1. BaFeTeO6 in P312: DFT (r2SCAN) (remark: doubtful) hole mass (harmonic mean over directions) 4.220 m_e
2. Mg2MnI4Br2 in C2/m: r2SCAN+rVV10 (remark: doubtful) hole mass (harmonic mean over directions) 0.935 m_e
3. Hf3SnS8 in P2/m, 2D slab, layer count 1: r2SCAN+rVV10 hole mass (harmonic mean over directions) 0.374 m_e
4. Al2AsN in Cm: DFT (LDA) (remark: doubtful) hole mass (harmonic mean over directions) 0.598 m_e
5. LuScS2Br2 in Pmm2: rev-vdW-DF2 hole mass (harmonic mean over directions) 0.483 m_e
6. Cu4Zn2SiGeSe8 in Amm2: DFT (r2SCAN) (remark: doubtful: the gap is so narrow that the bands may be inverted) hole mass (harmonic mean over directions) 0.189 m_e
7. perovskite CdSnO3: DFT (r2SCAN) hole mass (harmonic mean over directions) 1.955 m_e
8. CdSnSCl2 in Cmcm, 2D slab, layer count 1: rVV10 hole mass (harmonic mean over directions) 5.704 m_e
9. SnAu2F8 in P-1: DFT (LDA) (remark: doubtful) hole mass (harmonic mean over directions) 5.801 m_e
10. Zr4S7Se in Cm, sheet, 2 layers: TASK hole mass (harmonic mean over directions) 0.300 m_e
11. GaSO3H in P-1: vdW-DF-cx hole mass (harmonic mean over directions) 3.256 m_e, highest zone-centre vibration of the computed cell 2079 cm⁻¹
12. GaB2P3 in Imm2: r2SCAN+SOC hole mass (harmonic mean over directions) 0.273 m_e
13. B7N4P3 in Cm: DFT (r2SCAN) (remark: doubtful) hole mass (harmonic mean over directions) 0.489 m_e
14. Rb3KSn2I12 in P1: DFT (PBEsol) (remark: doubtful) hole mass (harmonic mean over directions) 2.024 m_e
15. SiSb2Te4 in R-3m, 2D slab, 2 monolayers: DFT (LDA) hole mass (harmonic mean over directions) 0.344 m_e
16. Pb3Ti2SnO9 in Cm: AM05 hole mass (harmonic mean over directions) 0.649 m_e
17. MgCd2ZnTeS3 in Cm: DFT (LDA) hole mass (harmonic mean over directions) 0.317 m_e
18. KLi2LuSb2 in P-3m1: DFT (LDA) hole mass (harmonic mean over directions) 0.173 m_e
19. Ca2Pb4Se3S3 in Pmmm: LAK hole mass (harmonic mean over directions) 0.327 m_e, median energy of the optical transitions 4.111 eV
20. In2Al3P4Sb in R3m: TASK hole mass (harmonic mean over directions) 0.306 m_e
21. SrSnTeO6 in P312: HISS+SOC (remark: doubtful) hole mass (harmonic mean over directions) 5.183 m_e
22. SrMg5SeS5 in P1: hybrid DFT (HSE06) hole mass (harmonic mean over directions) 0.563 m_e, energy of mixing from SrMg5Se6 and SrMg5S6 in the C2/m structure 6.487 meV/atom
23. Sr5Ta2Sb2O15 in P3m1: GAM hole mass (harmonic mean over directions) 1.707 m_e
24. GaAl3BAs5 in R3m: DFT (LDA) (remark: doubtful: the gap is so narrow that the bands may be inverted) hole mass (harmonic mean over directions) 0.121 m_e